Calculated properties

Cu$_{2}$FeMg [I-4m2] by DFT-r2SCAN => ΔH$_{f}$ 0.21 eV per atom
ordered Ta$_{0.5}$Nb$_{0.5}$Os$_{4}$ [C2] by DFT-r2SCAN => ΔH$_{f}$ -0.05 eV per atom